DFT results

Compound  Symmetry  System  Theory  Remark  Result  measured
ordered SnS<sub>0.25</sub>Se<sub>0.75</sub>  Pm, monoclinic  -  r2SCAN+rVV10  -  energy of formation -0.50 eV per atom  -
InBAsSb  Pmm2  -  DFT-PBEsol  -  density of states within about 0.2 eV of the Fermi level 0.459 states/eV per atom; mean Fermi velocity 6.423 10⁵ m/s  -
Co3Pt2Ni3  P-4m2  -1% biaxial strain in the (001) plane  DFT-PBEsol  -  strain normal to the (001) plane 1.154 %  -
HfNb<sub>3</sub>Si<sub>4</sub> (hafnium niobium silicide)  Pm, monoclinic  -  DFT-PBEsol  doubtful: it includes the strain energy of another functional's geometry  energy of formation -0.69 eV per atom  -
Co<sub>2</sub>Pt<sub>2</sub>GeSi<sub>3</sub>  Pm, monoclinic  -  DFT-PBE  doubtful: it includes the strain energy of another functional's geometry  energy of formation -0.50 eV per atom  -
intermetallic Co<sub>10</sub>Pt<sub>5</sub>Ni  Pm, monoclinic  -  DFT-PBEsol  -  density of states within about 0.4 eV of the Fermi level 0.942 states/eV per atom; spin polarisation near the Fermi level -55.39 %; largest spin moment on one atom 1.846 μB  -
ThB<sub>12</sub> (thorium dodecaboride)  Fm-3m, cubic  (111)-plane biaxial strain: +2.4%  DFT-PBEsol  -  volume 8.7 Å³ per atom  -
orthorhombic lanthanum dititanate  Cmc2<sub>1</sub>, orthorhombic  applied [010]–[100] shear of +2.4%  hybrid DFT (HSE06)  -  calculated smallest direct gap 4.583 eV  unstrained La2Ti2O7 (P21): optical gap = 4.0 eV
RbIn<sub>3</sub>Se<sub>2</sub> (rubidium indium selenide)  P6/mmm, hexagonal  -  DFT-PBEsol  doubtful  lattice constant a 6.394 Å  -
ordered Hf<sub>0.8</sub>Ti<sub>0.2</sub>N  I4/mmm, tetragonal  -  vdW-DF  -  volume 11.7 Å³ per atom  -
GaVC2  P3m1  +1.5% strain applied along the [0001] axis  DFT-PBEsol  -  mean transverse strain -0.280 %  -
WTeCrMoO<sub>12</sub>  P4, tetragonal  -  PET-OMAD-S (machine-learned potential)  -  volume 12.9 Å³ per atom  -